First-principles data

- Ba4O19Sb6 (I23), lanthanum incorporated on the barium sublattice, in the growth that favours it most: r²SCAN with HSE06 band edges (remark: further charges may be stable) formation energy with Fermi level in mid gap 0.03 eV